Calculated properties

Pb₇SnTe₈ in Fm-3m, (100) slab, top layer Pb₄Te₄, then Pb₃SnTe₄, from the bulk band edges
functional: r²SCAN+rVV10
CBM depth below vacuum: 3.58 eV

Ba₄O₆Rh in R-3c, (10-11) slab, top layer Ba, then 2 O, from the bulk band edges
functional: r²SCAN
CBM depth below vacuum: 2.90 eV

C₉H₁₁ClCuN₆ in Pmn2₁, (100) slab, top layer H, then H and N, from the bulk band edges
functional: r²SCAN+rVV10
CBM depth below vacuum: 3.27 eV

BaMnO₇P₂ in P-1, (01-1) slab, top layer O, then O and Ba, from the bulk band edges
functional: r²SCAN+U
CBM depth below vacuum: 0.79 eV

CaTiTeO6 in P312, (0001) surface, ending in half a plane of Ca over 3 O, from the bulk band edges
functional: HSE06
CBM depth below vacuum: 2.23 eV

Ga₂Mg₂S₂Se₃ in P-3m1, (0001) slab, top layer Se, then Ga, from the bulk band edges
functional: r²SCAN+rVV10
CBM depth below vacuum: 3.97 eV

BaMgNa₂O₈P₂ in P-3, (10-10) slab, top layer half a layer of BaMg, then O, from the bulk band edges
functional: r²SCAN
CBM depth below vacuum: -1.00 eV

C₁₀H₁₈Cu₂N₄O₁₀ in P-1, (010) slab, top layer half a layer of H, then half a layer of H and O, from the bulk band edges
functional: HSE06
CBM depth below vacuum: 2.66 eV